[r²SCAN] KTl3MnV2TeO12 in P1: formation enthalpy = -1.8 eV atom⁻¹
[HSE] chromium vanadium oxide CrVO₃ in R3̄, #148: computed minimum direct band gap = 2.77 eV, density = 5.09 g/cc, decomposition energy ΔEd (compound minus competing phases) = 5 meV/atom
[r²SCAN] Ho2ScRu2Si3 in Cmcm: mean energy for a set of vacant lattice sites = 2.60 eV
[r²SCAN] Ba3SnSeS3 in R3m, (11-20) surface: surface energy per unit area = 0.4 J/m^2
[r²SCAN] Cs27Ga11Te10 in P3: formation enthalpy = -0.8 eV atom⁻¹
[r²SCAN] Hf10RuSb5 in I422: computed E_gap = 0.0 eV
[r²SCAN] Zr₃₀In₅CBi₁₈ in R3̄m, #166: volume = 23 Å³ per atom
[r²SCAN] TaCoAl in Imma: volume = 14 Å³ per atom
[r²SCAN] Zr₅CN₄ in I4/m, #87: density = 7.10 g/cc, decomposition energy ΔEd (compound minus competing phases) = 3 meV/atom, atomisation energy per atom = 7.30 eV atom⁻¹, DOS(EF) = 0.31 per eV per atom
[HSEsol] BaSr(CN₂)₂ in R3̄m, #166: volume = 18 Å³ per atom
[r²SCAN] strontium calcium titanium oxide SrCa₃Ti₄O₁₂ in Pm, #6, (120) face: surface energy per unit area = 1.3 J/m^2
[r²SCAN] Hg3BeS4 in I-42m: B0 = 67 GPa
[r²SCAN] neodymium iron boride NdFe₄B in P6/mmm, #191 (remark: 4f moments left out): maximum local magnetic moment = 2.83 μ_B, volume magnetization μ0M = 1.21 T, spin polarization ratio at the Fermi energy (absolute value) = 14 %, FM stabilisation energy against the most favourable competing order = 13 meV per magnetic atom
[G0W0@r2SCAN] Na₆Nb₅SbF₃₆ in P1, #1: one-shot GW band gap = 10.23 eV
[r²SCAN] Ba2MgTe3 in Pnma: hydrogenic donor binding energy = 54.5 meV, hydrogenic donor radius = 11.5 Å, ε_static (point-charge screening) = 11.9
[r2SCAN+U] Tl₂CoTeO₇ in Imma, #74: volume = 12 Å³ per atom
[r²SCAN] gold aluminum oxide Au₂Al₃O₆ in P6̄2m, #189: B0 = 136 GPa
[GGA-PBEsol] TaVC2 in R-3m: formation enthalpy = -0.6 eV atom⁻¹
[r²SCAN] intermetallic Sc₆Cu₁₇Al₇ in Fm3̄m, #225: computed E_gap = 0.0 eV
[r2SCAN+rVV10] Cs2C13As3 in P-3: formation enthalpy = -0.1 eV atom⁻¹
[r2SCAN+U] calcium iron oxide CaFe₅O₉ in P2₁/c, #14: modulus of rigidity = 79 GPa, Young's modulus = 207 GPa
[r2SCAN+U] Li2PbW3O12 in C2/c: density = 7.42 g/cc, decomposition energy ΔEd (compound minus competing phases) = 37 meV/atom
[a search for surface states (r2SCAN)] barium zirconium titanium oxide Ba₄Zr₃TiO₁₂ in P4/mmm, #123 (remark: may differ on a face or cut of like energy; the crystal distorts in a learned potential): computed energy depth to which empty surface states extend into the bandgap = 0.23 eV, computed extent of occupied surface states into the band gap = 0.70 eV, computed total in-gap energy width of surface states = 0.93 eV
[r²SCAN] yttrium copper iodide YCu₃I₆ in P3̄1c, #163: magnetic moment per atom = 0.0 μB per atom